Computed values

crystal & system & functional & result \\
\hline
the transition state of the gas-phase protolysis TiBr3I + HI → TiBr2I2 + HBr & singlet path & ωB97X-D3(BJ) & Ti-Br distance (breaking bond) 2.57 Å; Mayer bond order of the scissile titanium–bromine bond 0.73; H-I distance (breaking bond) 1.82 Å; Mayer bond order of the scissile hydrogen–iodine bond 0.54; incipient Ti–I bond distance 2.80 Å; Ti–I Mayer bond order (forming bond) 0.71 \\
TS of the protolysis Ti(NH$_2$)$_2$Br$_2$(g) + NH$_3$(g) → Ti(NH$_2$)$_3$Br(g) + HBr(g) & along the singlet reaction coordinate & ωB97X-D3(BJ) & Ti-Br distance (breaking bond) 4.07 Å; Mayer bond order of the scissile titanium–bromine bond 0.05; H-N distance (breaking bond) 1.58 Å; Mayer bond order of the scissile hydrogen–nitrogen bond 0.20; incipient Ti–N bond distance 1.94 Å; Ti–N Mayer bond order (forming bond) 0.93 \\